First-principles data

* orthorhombic Cr2Co3Ni3S8 (F222, orthorhombic): PET-OMat-S (machine-learned potential) enthalpy of formation -0.5 eV atom⁻¹
* (001)-oriented orthorhombic ScZnIn2 surface (Cmcm, orthorhombic), 7.4 Å thick: DFT (r2SCAN) E_vac − EF 4.0 eV